First-principles data

Ba3Sc2IrO9 (P-3m1) was studied in hybrid DFT (HSE06), where its static relative permittivity equals 30.
Within r²SCAN+rVV10, a (3-10)-oriented surface of triclinic Y4CoGa3W4O24 (P1) (NM calculation) is found to have an E_surf of 1.3 J/m2.
rhombohedral PbBi3 (R-3m) was studied in r²SCAN+rVV10, where its theoretical density equals 10.08 g/cm^3, its decomposition energy (negative if stable) equals 38 meV/atom, its cohesive energy per atom equals 2.65 eV atom⁻¹ and its density of states at the Fermi energy equals 0.46 per eV per atom.
Cs3CuSiPoTe3 (P212121) was studied in hybrid DFT (HSE06) (remark: with spin-orbit coupling), where its decomposition energy (negative if stable) equals 45 meV/atom.